DFT results

Formula & Symmetry & Method & Result \\
\hline
Y$_{2}$Ir$_{5}$Zn$_{5}$ & Pmmm & r²SCAN & number of electrons in occupied 4d states per Y atom 2.2; occupied Y 4d band centre relative to E$_{F}$ -2.84 eV; number of electrons in occupied 5d states per Ir atom 8.3; occupied Ir 5d band centre relative to E$_{F}$ -2.69 eV; number of electrons in occupied 3d states per Zn atom 9.9; occupied Zn 3d band centre relative to E$_{F}$ -7.45 eV \\
MgCoRh$_{2}$C & P4/mmm & r²SCAN & C$_{11}$ 401 GPa; C$_{12}$ 126 GPa; C$_{13}$ 111 GPa; C$_{33}$ 301 GPa; C$_{44}$ 73.9 GPa; C$_{66}$ 104 GPa \\